First-principles data

## KCr(SO4)2 (P-3)
r²SCAN + spin-orbit coupling results
orbital magnetic moment of chromium with spins along c: -0.028 μ_B
orbital moment of Cr for a-axis magnetisation: -0.028 μ_B